Relaxed structures from a DFT study of these cases:
- S in place of one Ti atom 0.2 Å below the TiN(100) surface
- S in place of one Ti atom 2.2 Å below the TiN(100) surface
- S in place of one Ti atom 4.2 Å below the TiN(100) surface

They can include metastable forms, forms that only their symmetry keeps from distorting, and reference structures, such as a clean host or a free molecule. Many lattices were held, and may come from another functional. Learned potentials proposed many of the starting structures, and made any amorphous part.

A slab (48 N, 1 S and 47 Ti atoms), relaxed in rev-vdW-DF2 with the first 32 atoms held:
96
Lattice="8.4645 0 0 0 8.4645 0 0 0 24.1" pbc="T T F"
N 0 0 5.5
Ti 2.116 0 5.5
N 4.232 0 5.5
Ti 6.348 0 5.5
Ti 0 2.116 5.5
N 2.116 2.116 5.5
Ti 4.232 2.116 5.5
N 6.348 2.116 5.5
N 0 4.232 5.5
Ti 2.116 4.232 5.5
N 4.232 4.232 5.5
Ti 6.348 4.232 5.5
Ti 0 6.348 5.5
N 2.116 6.348 5.5
Ti 4.232 6.348 5.5
N 6.348 6.348 5.5
Ti 0 0 7.616
N 2.116 0 7.616
Ti 4.232 0 7.616
N 6.348 0 7.616
N 0 2.116 7.616
Ti 2.116 2.116 7.616
N 4.232 2.116 7.616
Ti 6.348 2.116 7.616
Ti 0 4.232 7.616
N 2.116 4.232 7.616
Ti 4.232 4.232 7.616
N 6.348 4.232 7.616
N 0 6.348 7.616
Ti 2.116 6.348 7.616
N 4.232 6.348 7.616
Ti 6.348 6.348 7.616
N -0.001 -0.001 9.74
Ti 6.347 0.003 9.724
Ti 0 2.114 9.719
N 2.118 2.114 9.74
Ti 4.234 2.114 9.722
N 6.348 2.118 9.739
N 0.002 4.231 9.736
Ti 2.118 4.232 9.719
N 4.233 4.233 9.74
Ti 6.349 4.231 9.728
Ti 0.001 6.348 9.728
N 2.114 6.349 9.739
Ti 4.229 6.35 9.724
N 6.346 6.351 9.705
Ti 2.118 8.463 9.722
N 4.233 8.464 9.74
N 0 2.112 11.811
N 4.237 2.116 11.817
N 2.12 4.232 11.811
N 6.354 4.236 11.825
N 4.234 6.348 11.826
Ti 6.356 6.341 11.795
N 8.46 6.343 11.825
N 2.116 8.46 11.817
N 6.349 8.463 11.826
Ti 0.002 0.001 11.871
Ti 4.231 0.001 11.874
Ti 2.122 2.11 11.876
Ti 6.346 2.125 11.873
Ti 0.006 4.227 11.865
Ti 4.231 4.23 11.871
Ti 2.107 6.351 11.873
Ti 4.25 2.126 13.922
Ti 8.459 2.112 13.909
Ti 2.12 4.237 13.909
Ti 6.359 4.325 13.933
Ti 4.316 6.349 13.946
Ti 8.371 6.338 13.933
N 6.342 6.355 13.907
Ti 2.106 8.447 13.922
Ti 6.348 8.38 13.946
N 2.128 2.104 13.966
N 6.351 2.127 13.974
N 0.013 4.22 13.96
N 4.239 4.242 13.97
N 2.105 6.346 13.974
N 4.236 8.461 13.975
N 8.455 8.457 13.97
Ti 8.418 0.064 15.938
Ti 2.169 2.063 15.934
Ti 6.31 2.105 15.939
Ti 0.144 4.088 15.945
Ti 4.168 4.279 15.938
Ti 2.127 6.386 15.939
Ti 4.265 8.431 15.944
N 6.353 0.137 16.046
N 4.095 6.344 16.046
N 0.014 2.085 16.125
N 4.269 2.128 16.119
N 2.147 4.218 16.125
N 6.38 4.335 16.104
N 8.362 6.317 16.104
N 2.104 8.428 16.119
S 7.156 5.541 17.096

A slab (48 N, 1 S and 47 Ti atoms), relaxed in rev-vdW-DF2 with the first 32 atoms held:
96
Lattice="8.4645 0 0 0 8.4645 0 0 0 24.1" pbc="T T F"
N 0 0 5.5
Ti 2.116 0 5.5
N 4.232 0 5.5
Ti 6.348 0 5.5
Ti 0 2.116 5.5
N 2.116 2.116 5.5
Ti 4.232 2.116 5.5
N 6.348 2.116 5.5
N 0 4.232 5.5
Ti 2.116 4.232 5.5
N 4.232 4.232 5.5
Ti 6.348 4.232 5.5
Ti 0 6.348 5.5
N 2.116 6.348 5.5
Ti 4.232 6.348 5.5
N 6.348 6.348 5.5
Ti 0 0 7.616
N 2.116 0 7.616
Ti 4.232 0 7.616
N 6.348 0 7.616
N 0 2.116 7.616
Ti 2.116 2.116 7.616
N 4.232 2.116 7.616
Ti 6.348 2.116 7.616
Ti 0 4.232 7.616
N 2.116 4.232 7.616
Ti 4.232 4.232 7.616
N 6.348 4.232 7.616
N 0 6.348 7.616
Ti 2.116 6.348 7.616
N 4.232 6.348 7.616
Ti 6.348 6.348 7.616
Ti 2.117 0.002 9.723
Ti 6.348 0.009 9.724
N 2.116 2.116 9.743
Ti 4.235 2.118 9.729
N 6.348 2.118 9.737
Ti 8.462 2.117 9.73
N 0.001 4.234 9.74
Ti 2.116 4.231 9.727
N 4.232 4.234 9.741
Ti 6.349 4.225 9.727
N 2.116 6.349 9.738
Ti 4.233 6.347 9.725
N 6.348 6.348 9.698
Ti 8.464 6.348 9.727
N 4.234 8.463 9.741
N 8.463 8.463 9.74
N 6.348 0.004 11.83
N 4.235 2.117 11.825
N 8.462 2.116 11.825
N 2.114 4.233 11.815
N 0.001 6.346 11.825
N 4.231 6.347 11.825
Ti 6.349 6.353 11.773
N 2.116 8.461 11.815
Ti 2.115 2.108 11.883
Ti 6.35 2.117 11.857
Ti 0.01 4.236 11.867
Ti 4.221 4.235 11.874
N 6.349 4.231 11.854
Ti 2.115 6.354 11.853
Ti 0.001 8.458 11.872
Ti 4.232 8.459 11.874
Ti 2.117 0.011 13.917
Ti 4.251 2.119 13.942
Ti 8.448 2.122 13.941
Ti 2.116 4.222 13.914
Ti 4.327 6.34 13.944
N 6.348 6.343 13.885
Ti 8.37 6.334 13.942
Ti 6.348 8.379 13.947
N 2.117 2.116 13.979
N 6.349 2.113 13.982
N 4.233 4.235 13.984
N 8.461 4.235 13.99
Ti 6.349 4.307 13.979
N 2.115 6.352 13.955
N 4.241 8.455 13.977
N 8.457 8.454 13.974
Ti 2.113 2.072 15.944
Ti 2.116 6.395 15.924
Ti 4.279 8.407 15.943
Ti 8.42 8.401 15.938
N 6.348 0.092 16.029
Ti 6.359 2.06 16.028
N 6.329 4.214 15.973
Ti 0.064 4.318 15.993
Ti 4.159 4.308 15.963
N 0.094 6.34 16.037
N 4.132 6.339 16.034
N 0.004 2.087 16.078
N 4.233 2.102 16.095
N 2.106 4.242 16.125
N 2.116 8.45 16.101
S 6.47 3.996 17.659

A slab (48 N, 1 S and 47 Ti atoms), relaxed in rev-vdW-DF2 with the first 32 atoms held:
96
Lattice="8.4645 0 0 0 8.4645 0 0 0 24.1" pbc="T T F"
N 0 0 5.5
Ti 2.116 0 5.5
N 4.232 0 5.5
Ti 6.348 0 5.5
Ti 0 2.116 5.5
N 2.116 2.116 5.5
Ti 4.232 2.116 5.5
N 6.348 2.116 5.5
N 0 4.232 5.5
Ti 2.116 4.232 5.5
N 4.232 4.232 5.5
Ti 6.348 4.232 5.5
Ti 0 6.348 5.5
N 2.116 6.348 5.5
Ti 4.232 6.348 5.5
N 6.348 6.348 5.5
Ti 0 0 7.616
N 2.116 0 7.616
Ti 4.232 0 7.616
N 6.348 0 7.616
N 0 2.116 7.616
Ti 2.116 2.116 7.616
N 4.232 2.116 7.616
Ti 6.348 2.116 7.616
Ti 0 4.232 7.616
N 2.116 4.232 7.616
Ti 4.232 4.232 7.616
N 6.348 4.232 7.616
N 0 6.348 7.616
Ti 2.116 6.348 7.616
N 4.232 6.348 7.616
Ti 6.348 6.348 7.616
N 0 0.003 9.743
Ti 2.12 0.004 9.723
N 4.232 0.003 9.736
Ti 6.345 0.003 9.724
Ti 0.001 2.116 9.744
N 2.119 2.116 9.736
Ti 4.232 2.116 9.69
N 6.346 2.116 9.736
N 0 4.23 9.743
Ti 2.119 4.229 9.724
N 4.232 4.23 9.736
Ti 6.346 4.23 9.725
Ti 0 6.349 9.74
N 2.119 6.348 9.743
Ti 4.232 6.349 9.744
N 6.346 6.349 9.743
N 2.118 0.002 11.814
N 6.346 0.002 11.816
N -0.001 2.117 11.817
N 4.232 2.116 11.763
N 2.118 4.23 11.816
N 6.347 4.231 11.817
N 0 6.349 11.81
N 4.233 6.348 11.816
Ti 0 0.005 11.871
Ti 4.233 0.045 11.9
Ti 2.161 2.117 11.9
Ti 6.3 2.117 11.901
Ti 0 4.228 11.868
Ti 4.234 4.184 11.9
Ti 2.121 6.348 11.871
Ti 6.345 6.349 11.868
Ti 2.161 0.045 13.91
Ti 6.305 0.065 13.914
Ti 8.463 2.115 13.898
Ti 2.181 4.189 13.914
Ti 6.289 4.173 13.915
Ti 4.231 6.347 13.898
Ti 0.005 6.353 13.899
N 8.464 0.007 13.967
N 2.106 2.118 13.968
N 6.364 2.119 13.976
N 0.001 4.23 13.963
N 4.235 4.248 13.976
N 2.123 6.348 13.966
N 6.346 6.349 13.963
N 4.234 8.454 13.968
Ti 8.463 0 15.928
Ti 2.091 2.119 15.908
Ti 0.001 4.241 15.921
Ti 2.116 6.346 15.928
Ti 6.356 6.349 15.921
Ti 4.235 8.438 15.908
Ti 6.365 2.126 15.959
Ti 4.241 4.251 15.959
N 2.122 0.006 16.081
N 0.002 2.121 16.097
N 4.225 2.11 16.072
N 2.116 4.231 16.076
N 6.366 4.25 16.052
N 0.004 6.353 16.103
N 4.236 6.351 16.099
N 6.346 8.463 16.077
S 4.47 2.355 17.818

A slab (48 N, 1 S and 47 Ti atoms), relaxed in rev-vdW-DF2 with the first 32 atoms held:
96
Lattice="8.4645 0 0 0 8.4645 0 0 0 24.1" pbc="T T F"
N 0 0 5.5
Ti 2.116 0 5.5
N 4.232 0 5.5
Ti 6.348 0 5.5
Ti 0 2.116 5.5
N 2.116 2.116 5.5
Ti 4.232 2.116 5.5
N 6.348 2.116 5.5
N 0 4.232 5.5
Ti 2.116 4.232 5.5
N 4.232 4.232 5.5
Ti 6.348 4.232 5.5
Ti 0 6.348 5.5
N 2.116 6.348 5.5
Ti 4.232 6.348 5.5
N 6.348 6.348 5.5
Ti 0 0 7.616
N 2.116 0 7.616
Ti 4.232 0 7.616
N 6.348 0 7.616
N 0 2.116 7.616
Ti 2.116 2.116 7.616
N 4.232 2.116 7.616
Ti 6.348 2.116 7.616
Ti 0 4.232 7.616
N 2.116 4.232 7.616
Ti 4.232 4.232 7.616
N 6.348 4.232 7.616
N 0 6.348 7.616
Ti 2.116 6.348 7.616
N 4.232 6.348 7.616
Ti 6.348 6.348 7.616
Ti 2.117 0.002 9.729
Ti 0.028 2.116 9.726
N 2.119 2.116 9.739
Ti 4.216 2.116 9.691
N 6.346 2.116 9.69
Ti 2.117 4.23 9.729
N 4.232 4.233 9.741
Ti 6.351 4.249 9.725
Ti 0.011 6.348 9.733
Ti 4.224 6.348 9.749
N 6.351 6.348 9.748
Ti 6.351 8.448 9.725
N 4.232 8.463 9.741
N 0.003 4.234 9.753
N 2.118 6.348 9.754
N 0.003 8.463 9.753
N 4.166 2.116 11.697
Ti 6.402 2.116 11.707
N 2.112 -0.001 11.838
N 0.008 2.116 11.839
N 2.112 4.233 11.838
N 6.349 4.243 11.82
N 0.002 6.349 11.836
N 4.237 6.348 11.844
N 6.349 8.454 11.82
Ti 8.462 0.008 11.911
Ti 2.1 2.116 11.915
Ti 8.462 4.225 11.911
Ti 4.212 4.28 11.874
Ti 2.113 6.349 11.896
Ti 6.357 6.348 11.881
Ti 4.212 8.417 11.874
S 5.097 2.116 13.58
Ti 4.256 6.348 13.936
Ti 8.45 6.348 13.947
N 0.005 0.001 14.027
Ti 2.149 0.045 13.953
Ti 6.326 0.081 13.953
N 2.106 2.116 14.022
Ti 8.445 2.116 13.959
N 0.005 4.232 14.027
Ti 2.149 4.187 13.953
Ti 6.326 4.152 13.953
N 2.112 6.348 14.006
N 6.354 6.348 14.017
N 4.189 4.34 14.061
N 4.189 8.357 14.061
N 6.51 2.116 14.562
Ti 2.184 2.116 15.975
Ti 0.033 4.235 16.005
Ti 4.232 4.236 16.008
Ti 2.125 6.348 15.969
Ti 6.357 6.348 15.991
Ti 0.033 8.462 16.005
Ti 4.232 8.461 16.009
N 2.137 4.236 16.129
N 0.02 6.348 16.147
N 2.137 8.461 16.129
N 6.367 4.263 16.234
N 4.239 6.348 16.156
N 6.367 8.434 16.234
N 0.075 2.116 16.264
N 4.265 2.116 16.388
Ti 6.34 2.116 16.415

A slab (48 N, 1 S and 47 Ti atoms), relaxed in rev-vdW-DF2 with the first 32 atoms held:
96
Lattice="8.4645 0 0 0 8.4645 0 0 0 24.1" pbc="T T F"
N 0 0 5.5
Ti 2.116 0 5.5
N 4.232 0 5.5
Ti 6.348 0 5.5
Ti 0 2.116 5.5
N 2.116 2.116 5.5
Ti 4.232 2.116 5.5
N 6.348 2.116 5.5
N 0 4.232 5.5
Ti 2.116 4.232 5.5
N 4.232 4.232 5.5
Ti 6.348 4.232 5.5
Ti 0 6.348 5.5
N 2.116 6.348 5.5
Ti 4.232 6.348 5.5
N 6.348 6.348 5.5
Ti 0 0 7.616
N 2.116 0 7.616
Ti 4.232 0 7.616
N 6.348 0 7.616
N 0 2.116 7.616
Ti 2.116 2.116 7.616
N 4.232 2.116 7.616
Ti 6.348 2.116 7.616
Ti 0 4.232 7.616
N 2.116 4.232 7.616
Ti 4.232 4.232 7.616
N 6.348 4.232 7.616
N 0 6.348 7.616
Ti 2.116 6.348 7.616
N 4.232 6.348 7.616
Ti 6.348 6.348 7.616
N 0 0.002 9.742
Ti 2.118 0.003 9.724
N 4.232 0.003 9.736
Ti 6.346 0.002 9.725
Ti 0.001 2.116 9.744
N 2.119 2.116 9.736
Ti 4.231 2.117 9.69
N 6.345 2.116 9.736
N 0 4.23 9.743
Ti 2.119 4.229 9.724
N 4.232 4.229 9.736
Ti 6.345 4.23 9.724
Ti 0 6.348 9.74
N 2.119 6.348 9.743
Ti 4.232 6.348 9.744
N 6.346 6.348 9.742
N 2.118 0.002 11.815
N 6.347 0.001 11.817
N 4.232 2.116 11.763
N 8.464 2.115 11.816
N 2.118 4.23 11.813
N 6.346 4.23 11.815
N 0 6.348 11.81
N 4.233 6.349 11.816
Ti 0 0.004 11.867
Ti 4.233 0.049 11.899
Ti 2.162 2.115 11.899
Ti 6.299 2.115 11.899
Ti -0.001 4.227 11.87
Ti 4.233 4.186 11.899
Ti 2.121 6.349 11.87
Ti 6.344 6.348 11.868
Ti 2.18 0.044 13.913
Ti 6.289 0.059 13.914
Ti 8.463 2.117 13.897
Ti 2.161 4.187 13.91
Ti 6.304 4.168 13.913
Ti 0.004 6.344 13.898
Ti 4.231 6.35 13.896
N 0.001 0.003 13.963
N 2.105 2.115 13.968
N 6.364 2.114 13.975
N 4.233 4.243 13.968
N 8.463 4.225 13.966
N 2.123 6.349 13.966
N 6.345 6.348 13.963
N 4.235 8.449 13.975
Ti 2.091 2.113 15.909
Ti 8.462 4.232 15.927
Ti 4.235 4.258 15.909
Ti 6.355 6.347 15.921
Ti 2.117 6.35 15.927
Ti 0.001 8.457 15.921
Ti 6.365 2.108 15.957
Ti 4.24 8.448 15.957
N 2.114 0.001 16.075
N 0.001 2.113 16.098
N 4.225 2.123 16.064
N 2.121 4.227 16.08
N 6.347 4.234 16.076
N 0.004 6.344 16.101
N 4.235 6.347 16.098
N 6.365 8.448 16.052
S 4.456 1.889 17.813

A slab (48 N, 1 S and 47 Ti atoms), relaxed in rev-vdW-DF2 with the first 32 atoms held:
96
Lattice="8.4645 0 0 0 8.4645 0 0 0 24.1" pbc="T T F"
N 0 0 5.5
Ti 2.116 0 5.5
N 4.232 0 5.5
Ti 6.348 0 5.5
Ti 0 2.116 5.5
N 2.116 2.116 5.5
Ti 4.232 2.116 5.5
N 6.348 2.116 5.5
N 0 4.232 5.5
Ti 2.116 4.232 5.5
N 4.232 4.232 5.5
Ti 6.348 4.232 5.5
Ti 0 6.348 5.5
N 2.116 6.348 5.5
Ti 4.232 6.348 5.5
N 6.348 6.348 5.5
Ti 0 0 7.616
N 2.116 0 7.616
Ti 4.232 0 7.616
N 6.348 0 7.616
N 0 2.116 7.616
Ti 2.116 2.116 7.616
N 4.232 2.116 7.616
Ti 6.348 2.116 7.616
Ti 0 4.232 7.616
N 2.116 4.232 7.616
Ti 4.232 4.232 7.616
N 6.348 4.232 7.616
N 0 6.348 7.616
Ti 2.116 6.348 7.616
N 4.232 6.348 7.616
Ti 6.348 6.348 7.616
N 4.236 0.002 9.743
N 8.461 0.002 9.743
Ti 0.014 2.121 9.739
Ti 4.218 2.121 9.739
N 6.348 2.115 9.749
Ti 6.348 4.237 9.733
N 6.348 6.347 9.734
N 2.116 6.357 9.681
Ti 2.116 8.447 9.651
Ti 6.348 8.458 9.705
N 2.116 2.115 9.755
N 0.001 4.23 9.752
N 4.231 4.23 9.752
Ti 2.116 4.268 9.8
Ti 0.029 6.338 9.757
Ti 4.204 6.338 9.757
N 0.01 2.115 11.836
N 4.222 2.115 11.836
N 2.116 4.154 11.846
N 6.348 4.229 11.828
N 4.363 6.321 11.768
N 8.334 6.321 11.768
N 2.116 8.434 11.752
N 6.348 8.46 11.834
Ti 4.329 0.011 11.872
Ti 8.368 0.012 11.872
Ti 2.116 2.107 11.912
Ti 6.348 2.124 11.883
Ti 0.024 4.242 11.892
Ti 4.208 4.242 11.892
Ti 6.348 6.336 11.9
S 2.116 6.851 12.406
Ti 0.018 2.105 13.942
Ti 4.214 2.105 13.942
Ti 6.348 4.24 13.936
Ti 0.139 6.367 13.9
Ti 4.093 6.367 13.9
N 2.116 2.079 14.028
N 6.348 2.118 13.992
N 0.002 4.241 14.013
Ti 2.116 4.219 13.954
N 4.23 4.241 14.013
N 6.348 6.343 14
N 4.235 8.462 14.012
Ti 6.348 8.453 13.965
N 8.462 8.462 14.012
Ti 2.116 8.394 14.085
N 2.116 6.203 14.508
Ti 2.116 2.135 16.014
Ti 6.348 2.121 15.965
Ti 4.27 4.215 15.991
Ti 8.427 4.215 15.991
Ti 6.348 6.34 15.965
Ti 4.264 8.459 16.003
Ti 8.433 8.459 16.003
N 4.239 2.105 16.148
N 8.458 2.106 16.148
N 6.348 4.224 16.14
N 2.116 0.011 16.218
N 4.263 6.337 16.205
N 8.434 6.337 16.205
N 6.348 8.459 16.151
N 2.116 4.175 16.273
Ti 2.116 6.274 16.307

A slab (48 N, 1 S and 47 Ti atoms), relaxed in rev-vdW-DF2 with the first 32 atoms held:
96
Lattice="8.4645 0 0 0 8.4645 0 0 0 24.1" pbc="T T F"
N 0 0 5.5
Ti 2.116 0 5.5
N 4.232 0 5.5
Ti 6.348 0 5.5
Ti 0 2.116 5.5
N 2.116 2.116 5.5
Ti 4.232 2.116 5.5
N 6.348 2.116 5.5
N 0 4.232 5.5
Ti 2.116 4.232 5.5
N 4.232 4.232 5.5
Ti 6.348 4.232 5.5
Ti 0 6.348 5.5
N 2.116 6.348 5.5
Ti 4.232 6.348 5.5
N 6.348 6.348 5.5
Ti 0 0 7.616
N 2.116 0 7.616
Ti 4.232 0 7.616
N 6.348 0 7.616
N 0 2.116 7.616
Ti 2.116 2.116 7.616
N 4.232 2.116 7.616
Ti 6.348 2.116 7.616
Ti 0 4.232 7.616
N 2.116 4.232 7.616
Ti 4.232 4.232 7.616
N 6.348 4.232 7.616
N 0 6.348 7.616
Ti 2.116 6.348 7.616
N 4.232 6.348 7.616
Ti 6.348 6.348 7.616
N 4.234 0.001 9.742
N 8.463 0.001 9.742
Ti 0.009 2.116 9.726
N 2.116 2.116 9.737
Ti 4.223 2.116 9.726
N 6.348 2.116 9.747
N 4.234 4.231 9.742
Ti 6.348 4.241 9.726
N 8.463 4.231 9.742
N 2.116 6.348 9.675
N 6.348 6.348 9.737
Ti 6.348 8.456 9.726
Ti 2.116 4.271 9.753
Ti 0.039 6.348 9.753
Ti 4.194 6.348 9.754
Ti 2.116 8.426 9.753
N 2.116 0.136 11.779
N 0.004 2.116 11.825
N 4.228 2.116 11.825
N 2.116 4.097 11.779
N 6.349 4.236 11.825
N 4.368 6.348 11.779
N 8.329 6.348 11.779
N 6.349 8.46 11.825
Ti 4.25 0.018 11.871
Ti 8.447 0.018 11.871
Ti 2.116 2.116 11.901
Ti 6.349 2.116 11.877
Ti 4.25 4.214 11.871
Ti 8.447 4.214 11.871
Ti 6.349 6.348 11.901
S 2.116 6.348 12.511
Ti 0.006 2.116 13.935
Ti 4.227 2.116 13.935
Ti 6.349 4.238 13.935
Ti 2.116 4.395 13.911
Ti 0.163 6.348 13.911
Ti 4.07 6.348 13.911
Ti 2.116 8.302 13.911
Ti 6.349 8.459 13.935
N 2.116 2.116 14.001
N 6.349 2.116 13.978
N 0.01 4.242 14.002
N 4.223 4.242 14.003
N 6.349 6.348 14.001
N 0.01 8.455 14.002
N 4.223 8.455 14.003
N 2.116 6.348 14.658
Ti 4.253 0.021 15.985
Ti 8.444 0.021 15.985
Ti 2.116 2.116 15.97
Ti 6.349 2.116 15.951
Ti 4.253 4.212 15.985
Ti 8.444 4.212 15.985
Ti 6.349 6.348 15.97
N 6.349 0.004 16.131
N 4.236 2.116 16.131
N 8.461 2.116 16.131
N 6.349 4.228 16.131
N 2.116 0.048 16.237
N 2.116 4.185 16.237
N 4.28 6.348 16.237
N 8.417 6.348 16.237
Ti 2.116 6.348 16.428
